Formula	Symmetry	System	Method	Remark	Surface energy [J/m2]
NiCu5 (10-10) surface	P-3m1	film thickness 8.7 Å	MEAM (force field)	-	1.42
Sr2AsI (11-20) surface	R-3m	film thickness 9.1 Å	PBEsol	-	0.65
Ba2TiS3Se (010) surface	Immm	film thickness 7.3 Å	PET-OMat-S (machine-learned potential)	-	0.40
MnFe2Co3 (010) surface	Cmmm	film thickness 6.0 Å	r2SCAN	doubtful: it includes the strain energy of another functional's geometry	2.43
SrYSe2F (100) surface	P4/nmm	film thickness 10.1 Å	HISS	doubtful: it includes the strain energy of another functional's geometry	0.82
Pb3CdS2Se2	R-3m	(11-20) surface, 6.2 Å film	PBEsol	-	0.49
La5SnTe4 (100) surface	I4/m	film thickness 10.2 Å	r2SCAN	-	0.73
La2CoAg	P21/m	(110) surface, 10.3 Å film	PBEsol	-	0.89
RbKSb2S4 (100) surface	C2	film thickness 7.6 Å	r2SCAN	-	0.20
Zr2Ni7 (001) surface	C2/m	film thickness 17.9 Å	PET-OMat-S (machine-learned potential)	-	2.14
Ni7Ge2Si (100) surface	I4/mmm	film thickness 3.6 Å	r2SCAN	-	1.86
Y2ZnAl (110) surface	Fm-3m	film thickness 7.5 Å	r2SCAN+D3(BJ)-ATM+SOC	-	1.31
Hf2MnRh (110) surface	P4/mmm	film thickness 4.5 Å	optB88-vdW	doubtful: it includes the strain energy of another functional's geometry	2.23
Mg3Ir2Cu (100) surface	Cmmm	film thickness 8.6 Å	PET-MAD-S 1.6 (machine-learned potential)	-	1.63
Co3Ni8	C2/m	(100) surface, 7.5 Å film	PET-OMat-S (machine-learned potential)	-	2.56
NaLi2AgI4 (100) surface	I-42m	film thickness 6.6 Å	r2SCAN	doubtful: it includes the strain energy of another functional's geometry	0.30